Simulation summary

## CuCo$_{2}$Ru [Cm]
DFT (PBEsol) results
remark: doubtful: it includes the strain energy of another functional's geometry
formation enthalpy: 0.23 eV atom⁻¹

## CsCl-type MnHg [Pm-3m]
DFT (PBE) results
formation enthalpy: 0.28 eV atom⁻¹
measured: formation enthalpy = -0.0217 eV/atom

## GeHf$_{2}$C$_{2}$Sn [Imm2]
r2SCAN meta-GGA results
remark: doubtful: it includes the strain energy of another functional's geometry
formation enthalpy: 0.01 eV atom⁻¹

## In$_{3}$Mg [Pm-3m]
MACE-MPA-0 (machine-learned potential) results
formation enthalpy: -0.04 eV atom⁻¹

## Al$_{2}$NiRu [P4/mmm]
DFT (PBEsol) results
formation enthalpy: -0.69 eV atom⁻¹

## InCu [R-3m]
DFT-LDA results
remark: doubtful: it includes the strain energy of another functional's geometry
formation enthalpy: 0.17 eV atom⁻¹

## AlCsS$_{2}$ [Fd-3m]
WC results
formation enthalpy: -1.09 eV atom⁻¹

## SbGa2PAs2 [Imm2]
PET-OMat-S (machine-learned potential) results
formation enthalpy: -0.03 eV atom⁻¹

## Mn$_{3}$GaN (manganese gallium nitride) [Pm-3m], magnetic ordering: ferromagnetic
DFT (PBEsol) results
formation enthalpy: -0.43 eV atom⁻¹

## Ni$_{3}$Pt$_{2}$Co$_{3}$ [P4mm]
rev-vdW-DF2 results
formation enthalpy: -0.06 eV atom⁻¹

## IrCo3GeSi3 [R3]
r2SCAN meta-GGA results
remark: doubtful: it includes the strain energy of another functional's geometry
formation enthalpy: -0.37 eV atom⁻¹

## CuFe5Se6 [P-3m1]
RPBE results
remark: doubtful: it includes the strain energy of another functional's geometry
formation enthalpy: 0.06 eV atom⁻¹

## Sn$_{4}$CuAu$_{3}$ [P2/m]
DFT (PBE) results
formation enthalpy: -0.15 eV atom⁻¹

## fluorite-type In$_{2}$Pt
MS2 results
formation enthalpy: -0.51 eV atom⁻¹

## SbGa$_{2}$P$_{3}$ [I-4m2]
DFT (PBEsol) results
formation enthalpy: 0.00 eV atom⁻¹

## Hg5Se4Te [I-4m2]
r2SCAN meta-GGA results
formation enthalpy: -0.22 eV atom⁻¹

## TiHfN$_{2}$ [C2/m]
MS2 results
remark: doubtful: it includes the strain energy of another functional's geometry
formation enthalpy: -1.83 eV atom⁻¹

## GeTiCSn [P3m1]
PET-OMAD-S (machine-learned potential) results
formation enthalpy: 0.45 eV atom⁻¹

## Zn$_{2}$Cd$_{4}$S$_{3}$Se$_{3}$ [P3m1]
PET-OMat-S (machine-learned potential) results
formation enthalpy: -0.65 eV atom⁻¹

## CsAg3O2 [P-3m1]
DFT (PBE) results
formation enthalpy: -0.42 eV atom⁻¹

## AlScN$_{2}$ [Pmmn]
PET-MAD-S 1.6 (machine-learned potential) results
formation enthalpy: -1.78 eV atom⁻¹

## PbSn$_{2}$Si$_{5}$ [Cm]
MACE-MPA-0 (machine-learned potential) results
formation enthalpy: 0.21 eV atom⁻¹

## GeTiO$_{4}$ [P-42$_{1}$m]
DFT (PBE) results
formation enthalpy: -2.22 eV atom⁻¹

## Zn$_{5}$S$_{4}$Se [R3m]
DFT (PBE) results
remark: doubtful: it includes the strain energy of another functional's geometry
formation enthalpy: -0.77 eV atom⁻¹